First-principles data

formula; symmetry; system; method; remark; result
rhombohedral Cd3 Mg2 S3 Te2; R3m, No. 160; (11-20) face, 4.3 Å film; DFT (r2SCAN); -; calculated lowest direct band-gap energy E_dir 2.860 eV
GaAl2N2P; P1; neutral P vacancy (next to 3 Al and 1 Ga), 24-atom cell, from the pure elements; BLYP; doubtful: it includes the strain energy of another functional's geometry; formation enthalpy 1.2 eV
CsAgBr2; P4/nmm; (001) surface, 10.1 Å film; MS-B86bl; -; surface energy 0.0 J/m^2
rhombohedral Pd6 S1 Te5; R32, No. 155; -; DFT (LDA); -; calculated E_gap 0.0 eV
monoclinic calcium metavanadate; C2/m, No. 12; Cr replacing vanadium, 25% Cr; mBJ; -; "total spin moment ms of the cell 1 μ_B; highest spin magnetic moment among all atomic sites 0.842 μ_B"
rhombohedral Cd6 Te7 Zn1; R3m, No. 160; neutral antisite Cd on the Te sublattice (site 7 of 7), 42-atom cell; HISS+SOC; -; "calculated widest gap in the density of states around EF 1.060 eV; calculated ε(lowest unoccupied) − ε(highest occupied) 0.053 eV"
rhombohedral Cu2 Ni1 Sn4; R-3m, No. 166; (0001) face, 8.8 Å film; DFT (PBEsol); -; E_vac − EF 4.1 eV
orthorhombic Ge1 Hf1 Mo1; Pnma, No. 62; (100) face, 3.5 Å film; DFT (r2SCAN); -; "average nearest-neighbor distance 2.596 Å; vertical distance between the film's topmost and bottommost nuclei 2.132 Å; shortest interatomic contact 2.587 Å"